Simulation summary

Q: What does r²SCAN give for Sr2BaCsGe4 [Pmmn]?
A: The bulk elastic modulus is 25 GPa.

Q: What does r²SCAN+rVV10 give for Ge31TcTe32 [R3m]?
A: The bulk elastic modulus is 38 GPa.

Q: What does r²SCAN+rVV10 give for InSb3O6(PO4)2 [P1]?
A: The bulk elastic modulus is 123 GPa.

Q: What does r²SCAN give for TaW6N8 [P63/mmc]?
A: The bulk elastic modulus is 353 GPa.

Task: estimate the r²SCAN result for TcIn14MnO24 [P-1].
Answer: bulk elastic modulus 167 GPa